1. K4Mg3MnF12 [Im-3m]: r²SCAN+U magnetic moment 0.25 μB per atom
2. intermetallic Ti8Bi [I4/mmm]: r2SCAN magnetic moment 0.00 μB per atom
3. intermetallic Ni7PdPt3 [P1]: r2SCAN magnetic moment 0.65 μB per atom
4. copper palladium sulfide (Cu3Pd3S8) [R-3m]: r2SCAN magnetic moment 0.00 μB per atom